Simulation summary

rev-vdW-DF2 gives BH2F(a) → BH2(a) + F(a) on the Ru(0001) facet (remark: this method missed its lab check; a bond is so stretched that an adsorbate may be little more than its pieces) an activation barrier from the adsorbed reactant of 1.36 eV.

r²SCAN on HSE06 geometries predicts that interstitial O in alpha-Al2O3 (space group R-3c) (charge -1, spin 1/2, about C2 symmetry, nucleus: Al with 7 O at 1.85 to 2.14 Å, 1.85 Å from the atom with the most spin, mean of 2 alike) (remark: this charge is never the stable one; the isotropic part lacks core polarization) has an isotropic ²⁷Al hyperfine coupling a of -27.8 MHz and an axial ²⁷Al hyperfine coupling b (A∥ = a + 2b) of 0.75 MHz.

r²SCAN predicts that a Ga atom (with a share of the trapped electrons; neighbours O at 1.85, 1.87 and 1.91 Å; nearest metal In at 2.69 Å; 5.87 Å from the defect) at interstitial H (charge -1; as a hydroxyl; nearest metals Zn at 2.5 Å, In at 2.6 Å, In at 2.6 Å, Zn at 2.9 Å and Ga at 3.0 Å) in amorphous 2:2:1 indium-gallium-zinc oxide (remark: such values missed their lab check; a learned potential made the glass; metals trap two of the electrons, and in HSE06 such forms are almost never as stable as charge +1; includes a lasting rearrangement of the glass) has a quadrupole coupling C_Q of ⁷¹Ga of -15.7 MHz and a field-gradient asymmetry η of 0.61.

harmonic transition-state theory on optB88-vdW//rev-vdW-DF2 predicts that the reaction HCO* → CH* + O* on Al/Ni-terminated NiAl(110) (remark: the same calculation in rev-vdW-DF2 missed its lab check on barriers) has a log10 of the forward rate constant in s⁻¹ (200 °C) of 6.8, a log10 of the forward rate constant in s⁻¹ (300 °C) of 7.8, a log10 of the forward rate constant in s⁻¹ (400 °C) of 8.6 and a log10 of the backward rate constant in s⁻¹ (300 °C, per site at unit coverages) of -1.8.

scalar-relativistic r²SCAN gives the isolated neutral As–Rh diatomic system (lowest-lying state found, taken as positive with the positive pole at Rh) a dipole moment (0.3 Å apart) of -2.42 D, a dipole moment (0.35 Å apart) of -1.51 D, a dipole moment (0.4 Å apart) of -0.28 D, a dipole moment (0.45 Å apart) of 2.47 D, a dipole moment (0.5 Å apart) of -2.21 D and a dipole moment (0.6 Å apart) of -2.17 D.

transition-state theory on HSE06-D3(BJ)//r²SCAN+rVV10 gives MoCl5 adsorbed on α-cristobalite SiO2(101) with 4.9 NH2 per nm² (1.63 nm² cell) (remark: not checked against measurements; the slab has a lower form; the surface is metastable, as it has a lower form) a Arrhenius activation energy of molecular desorption (250 °C) of 1.58 eV, a log10 of the rate constant of molecular desorption in s⁻¹ (150 °C) of -0.7, a log10 of the rate constant of molecular desorption in s⁻¹ (250 °C) of 2.9, a log10 of the rate constant of molecular desorption in s⁻¹ (350 °C) of 5.4 and a log10 of the rate constant of molecular desorption in s⁻¹ (450 °C) of 7.1.

r²SCAN with spin–orbit coupling + Boltzmann transport with a constant mean free path predicts that SrPb (space group Cmcm, #63) (relaxed using the r2SCAN functional, c the shortest axis and b the longest) (remark: the same calculation in r2SCAN missed its lab check; a component's sign depends on the scattering that is assumed; so anisotropic that a polycrystal's value can lie far from the mean) has an ordinary weak-field Hall coefficient at 295 K (negative if electron-like) (field along a) of -22.6 ×10⁻¹⁰ m³/C, an ordinary weak-field Hall coefficient at 295 K (negative if electron-like) (field along b) of 2.95 ×10⁻¹⁰ m³/C, an ordinary weak-field Hall coefficient at 295 K (negative if electron-like) (field along c) of -10.7 ×10⁻¹⁰ m³/C and an ordinary weak-field Hall coefficient at 295 K (negative if electron-like) (averaged over directions) of -10.1 ×10⁻¹⁰ m³/C.

PBEsol gives a single Rh adatom on two layers of pseudomorphic Rh on Ir(111) (remark: functionals disagree on its spin; the added element's arrangement is assumed) a distance to the nearest Rh atom (at the easiest hop's saddle) of 2.38 Å, a height above the clean surface's outermost atom (at the easiest hop's saddle) of 1.85 Å, a Bader charge (at the easiest hop's saddle) of 0.02 e and a magnitude of its Hirshfeld spin moment (at the easiest hop's saddle) of 0.40 μB.

ωB97X-D3(BJ) predicts that gaseous (CF3)2CHOH⁻ (doublet, rearranged, anion of: hexafluoroisopropanol) has a zero-point energy of 1.517 eV.

r²SCAN+rVV10 gives the reaction Br* + H* → HBr(g) (recombinative desorption) at two neighbouring atoms of a step's edge (Si-Br and Si-H) on otherwise hydrogen-covered (000-1) face of 4H-SiC with bilayer steps (lateral cell area of 2.62 nm²) (remark: the saddle may be that of another motion) a Br-H distance at the transition state (a bond that the reaction forms) of 1.42 Å, a Si-H distance at the transition state (a bond that the reaction breaks) of 4.05 Å, a Si-Br distance at the transition state (a bond that the reaction breaks) of 4.03 Å and a lower bound on the transition state's imaginary frequency of 156 cm-1.

r²SCAN with HSE06 band edges gives W-site B in WO3 (space group P21/c, #14) a zero phonon line (electron capture at charge -2) of 1.71 eV, a relaxation energy (electron capture at charge -2) of 1.11 eV, a mean phonon energy (electron capture at charge -2) of 82 meV, a lower bound on the Huang Rhys factor (electron capture at charge -2) of 13.6 and a classical barrier to nonradiative capture (electron capture at charge -2) of 0.08 eV.

r²SCAN predicts that a Ga atom (bonded to 5 O; to 4 O without the defect; 3.82 Å from the defect) at interstitial H (charge -1; as H on metal; nearest metals Ga at 1.6 Å, Ga at 2.1 Å, Ga at 2.8 Å, Ga at 2.8 Å and Ga at 3.5 Å) in amorphous-phase Ga2O3 (remark: such values missed their lab check; a learned potential made the glass; usually not the lowest form at this charge) has a quadrupole coupling C_Q of ⁷¹Ga of 15.7 MHz and a field-gradient asymmetry η of 0.32.